Computed values

PBE gives KEuI3 (Cmcm) a density of 4.25 g/cm3, an energy above the lowest-energy combination of other phases of 6 meV per atom and a cohesive energy (E<sub>coh</sub>) of 2.93 eV atom⁻¹. r²SCAN gives tetragonal Co<sub>3</sub>La<sub>2</sub>Si<sub>3</sub> (P4/nmm, No. 129) a density of 6.28 g/cm3, an energy above the lowest-energy combination of other phases of 13 meV per atom, a cohesive energy (E<sub>coh</sub>) of 5.14 eV atom⁻¹ and a N(E<sub>F</sub>) of 0.67 per eV per atom. HSE06 predicts that monoclinic Br<sub>3</sub>H<sub>4</sub>N (Cm, No. 8) has a theoretical direct gap E<sub>g</sub>^dir of 2.82 eV. PBE predicts that cubic Gd<sub>2</sub>Pd<sub>3</sub>RhSn<sub>2</sub> (Pn-3m, No. 224) has a largest atomic magnetic moment of 6.96 μ_B, a spontaneous magnetization of 0.00 T, a magnitude of the spin polarisation of the Fermi-level density of states of 0.0 % and a lowest energy among non-FM spin configurations, referenced to FM of -3 meV per magnetic atom. r²SCAN predicts that cubic MoRuScTc (F-43m, No. 216) has a bulk modulus B<sub>0</sub> of 226 GPa. HSE06+D3 gives Mg3Fe2O4(OH)4 (P-3m1) a largest atomic magnetic moment of 3.68 μ_B, a spontaneous magnetization of 0.00 T and a lowest energy among non-FM spin configurations, referenced to FM of -194 meV per magnetic atom. r²SCAN predicts that orthorhombic O<sub>3</sub>Rb<sub>2</sub>Ti (Cmcm, No. 63) has a density of 4.23 g/cm3, an energy above the lowest-energy combination of other phases of -38 meV per atom and a cohesive energy (E<sub>coh</sub>) of 5.07 eV atom⁻¹. PBE predicts that Li2AlB (F-43m) has a total magnetic moment per atom of 0.00 μB/atom.